DFT results

TlLu(SO$_{4}$)$_{2}$ [R-3], gap: HSE06, wavelength: 589, thickness: 500 by PBE with spin-orbit coupling, by independent particles and with the shift to HSE06's gap => high-frequency dielectric constant in the independent-particle approximation with spin-orbit coupling 3.11
PtAs$_{2}$ (platinum diarsenide) [Pa-3], gap: HSE06, wavelength: 589, thickness: 500 by PBE with spin-orbit coupling, by independent particles and with the shift to HSE06's gap => high-frequency dielectric constant in the independent-particle approximation with spin-orbit coupling 22.28